Simulation summary

When IrP2RhSr [P3221, No. 154] is calculated with HSE06 hybrid DFT, the theoretical least direct gap is 0.62 eV. We ran r2SCAN meta-GGA on the (211) surface of Ge19In4K4 [P-43n, No. 218] (remark: may be polar) and found that its surface energy is 0.62 J/m2. We ran phonons alone in r2SCAN, at 300 K on Al5Zn4Zr3 [Pmmm, No. 47] (spin-orbit: if heavy) and found that its phonon-limited resistivity at 300 K in r2SCAN, with any correction for spin-orbit coupling is 8.96 μΩ cm and its mean free path of electrons at 300 K in r2SCAN, with any correction for spin-orbit coupling is 18.1 nm. When PbPtTi [F-43m, No. 216] is calculated with r2SCAN meta-GGA, the bulk modulus is 135 GPa. We ran r2SCAN+rVV10 on S6Sn4Ti [Cc, No. 9] and found that its shear modulus is 9 GPa and its Young's modulus is 24 GPa. We ran r2SCAN meta-GGA on HgMo5O32TaY9 [P2, No. 3] and found that its shear modulus is 47 GPa and its Young's modulus is 125 GPa. We ran r2SCAN meta-GGA on Ag2Ga2NiTe5 [C2, No. 5] (temperature: 300) (remark: without scattering by electrons or spins) and found that its lattice thermal conductivity in its best direction at 300 K by the Boltzmann equation in r2SCAN is 1.71 W/(m K), its mean lattice thermal conductivity with one isotope of each element at 300 K by the Boltzmann equation in r2SCAN is 1.35 W/(m K), its lattice thermal conductivity along a at 300 K by the Boltzmann equation in r2SCAN is 1.32 W/(m K), its lattice thermal conductivity along b at 300 K by the Boltzmann equation in r2SCAN is 1.16 W/(m K) and its lattice thermal conductivity along c at 300 K by the Boltzmann equation in r2SCAN is 1.53 W/(m K). When AuS [C2/m, No. 12] (temperature: 300) is calculated with r2SCAN+rVV10, the lattice thermal conductivity along c at 300 K by the Boltzmann equation in r2SCAN is 10.37 W/(m K). We ran r2SCAN meta-GGA on the (001) surface of InPt3Sb2Y3 [Imm2, No. 44] and found that its surface energy is 1.07 J/m2. We ran DD-RSH-CAM with spin-orbit coupling on wurtzite AlSb and found that its theoretical excess of the least direct gap over the band gap by DD-RSH-CAM is 0.00 eV. When Be2Te3Zn [Imm2, No. 44] is calculated with r2SCAN+rVV10, the bulk modulus is 58 GPa. We ran r2SCAN+U on CuLu2MnO6 [P21/c, No. 14] and found that its formation energy is -2.71 eV/atom. We ran HSE06 hybrid DFT on MgZnAl4S8 [F-43m] (temperature: 300) and found that its lattice thermal conductivity in its best direction at 300 K by the Boltzmann equation in HSE06 is 10.07 W/(m K), its mean lattice thermal conductivity with one isotope of each element at 300 K by the Boltzmann equation in HSE06 is 10.17 W/(m K), its share of the heat-carrying phonons' scattering that is by four-phonon collisions at 300 K by the Boltzmann equation in HSE06 is 3.5 %, its free path beyond which half of the heat is carried at 300 K by the Boltzmann equation in HSE06 is 102.2 nm, its lattice thermal conductivity along a at 300 K by the Boltzmann equation in HSE06 is 10.07 W/(m K) and its lattice thermal conductivity along b at 300 K by the Boltzmann equation in HSE06 is 10.07 W/(m K). When the (10-10) surface of β-N4Si3 [P63/m, No. 176] is calculated with r2SCAN meta-GGA (remark: may be polar), the surface energy is 2.62 J/m2. Experiment gives N4Si3 (phase not stated) a mean surface energy of 1.8 J/m² (clean powder surface). We ran DD-RSH-CAM with spin-orbit coupling on TeZn [P6422, No. 181] and found that its theoretical excess of the least direct gap over the band gap by DD-RSH-CAM is 0.02 eV. We ran r2SCAN meta-GGA on CTi2Tl [R-3m, No. 166] and found that its shear modulus is 90 GPa and its Young's modulus is 221 GPa. We ran optB88-vdW on PtS8Sn3 [P-3m1, No. 164] and found that its volume is 22.2 Å³/atom. We ran r2SCAN+rVV10 on AuGaTe2 [I-42d] and found that its bulk modulus is 57 GPa. When Cd2Cu4Mg [R-3, No. 148] is calculated with a learned potential, at 300 K with vibrations, on a structure that the potential relaxed and DFT didn't, the volume at 300 K with vibrations by a learned potential is 15.36 Å³ per atom. We ran r2SCAN meta-GGA on Ca2IrLaSr [Cmcm, No. 63] and found that its volume is 39.5 Å³/atom. We ran r2SCAN meta-GGA on RuCuZn4 [Amm2] and found that its theoretical band gap is 0.00 eV. We ran HSE06 hybrid DFT on Mg5Sb12Sn6Zn [I-4, No. 82] and found that its theoretical band gap is 0.60 eV. We ran r2SCAN+rVV10 on CaGeIS [P-3m1, No. 164] and found that its volume is 29.6 Å³/atom. When ScSeTe3Y [P-1, No. 2] (temperature: 600, bands: hse06, carriers: electrons, doping: 19) is calculated with r2SCAN's bands fitted to HSE06's (with spin-orbit coupling), the band gap of the bands used, in HSE06 with spin-orbit coupling is 0.91 eV.